| compound | case | method | remark | common logarithm of the rate in s⁻¹ per empty site for crossing the barrier from the gas at 1 Torr and 25 °C | common logarithm of the rate in s⁻¹ per empty site for crossing the barrier from the gas at 1 Torr and 250 °C | common logarithm of the rate in s⁻¹ per empty site for crossing the barrier from the gas at 1 Torr and 600 °C | log10 of the rate constant in s⁻¹ for reaction from the adsorbed state at 25 °C | log10 of the rate constant in s⁻¹ for reaction from the adsorbed state at 250 °C | log10 of the rate constant in s⁻¹ for reaction from the adsorbed state at 600 °C |
|---|---|---|---|---|---|---|---|---|---|
| α-quartz SiO2(10-10) at 7.6 vicinal silanol groups/nm² | etch step (*O)3Si(OH) + HF(g) → (*O)2SiF(OH) + *OH (HF breaking the Si-O back bond), 1.31 nm² surface cell | transition-state theory on HSE06-D3(BJ)//r2SCAN+rVV10 | r2SCAN+rVV10 missed its lab check on barriers | -22.6 | -12.0 | -6.3 | -22.5 | -7.6 | 0.4 |